DFT results

## Fe3 La1 Si2 in #191
DFT-r2SCAN results
magnetization M: 0.00 μB per atom